{"compound": "low-density a-SiO2", "system": "one CH4 molecule, at one cell's bottleneck, in a ring of 10 Si and 10 O atoms, centred 2.79 Å from the nearest atom of the undisturbed glass, closest contact H to O 2.42 Å", "method": "r2SCAN on r2SCAN+rVV10 geometries", "remark": "not checked against measurements; the glass is a bond-switching model", "barrier to permeation (highest point of the easiest path through the glass, relative to the free gas) [eV]": 0.20, "barrier to diffusion (highest point of the easiest path through the glass, relative to the lowest site) [eV]": 0.30}
{"compound": "aqueous oxidation of the Si-Si bond of Si(OH)3-SiH3 (a cluster model of silicon) by H2O2 with H3O⁺", "system": "3 further explicit waters, etchant at 1 mol/L, its parts already together, multistep oxidation", "method": "ωB97M-V/C-PCM//B3LYP-D4", "remark": "this method missed its lab check; the change with temperature is unreliable", "log10 of the Eyring rate per bond in s⁻¹ (80 °C, 1 mol/L of preassociated etchant)": -2.3}
{"compound": "zinc-blende GaSb", "space_group": "F-43m", "system": "interstitial B", "method": "r2SCAN+rVV10", "remark": "the guest may have taken a host atom's site", "Bader charge of the B atom (defect charge +1) [e]": -0.34}
{"compound": "an O vacancy near the interface of Si4O5N2 on Si(001)", "system": "4.7 Å into the amorphous Si4O5N2 from interface 1, total charge 0, reaction: among the atoms of Si-Si + a free H atom, a step that forms Si-H", "method": "HISS", "remark": "one path at one site in one model; a more direct path may be much lower; a doubtful saddle; no saddle lies above both ends; not checked against measurements", "energy of the transition state relative to the neutral site alone and a free H atom [eV]": 0.06}